DFT results

Tl3AcSc2Se6 [C2/m] was studied in r2SCAN+rVV10, where its nearest neighbours (Sc–Se) equals 2.73 Å, its nearest neighbours (Ac–Se) equals 3.04 Å and its nearest neighbours (Tl–Se) equals 3.15 Å.